HgSe (Pnma), sheet, 3 layers
functional: HISS
calculated electronic band gap: 1.38 eV
experiment: bulk HgSe (F-43m): band gap = 0.0 eV (zero-gap material)